Simulation summary

HSE06 hybrid DFT run on Ca2N3P(001) surface (space group Cmce, orthorhombic), 5.6 Å thick film finished: ionization energy = 4.6 eV
HSE06 hybrid DFT run on Cd3S2Te (space group Imm2), (100) surface, 6.4 Å film finished: ionization energy = 6.2 eV
HISS run on CdMgTe3Zn(010) surface (space group Imm2, orthorhombic), 8.9 Å thick film finished: ionization energy = 6.2 eV
HSE06 hybrid DFT run on O6Ru2Zn(101) surface (space group P42/mnm, tetragonal), 8.1 Å thick film finished: ionization energy = 7.0 eV